According to optB88-vdW//r2SCAN+rVV10, tetrakis(tert-butoxo)hafnium adsorbed on a full inhibitor layer of bis(dimethylamino)dimethylsilane (bound by SiMe2(NMe2)2 + H* → SiC4H12N* + C2H7N; 2.1 per nm²) on amorphous SiO2 with 4.1×10¹⁴ OH/cm² (surface cell area 1.45 nm²) (remark: not checked against measurements; crowded by its periodic images; one patch of a glass that a learned potential made; the slab has a lower form) has a non-dissociative adsorption energy (negative if bound) of -1.36 eV.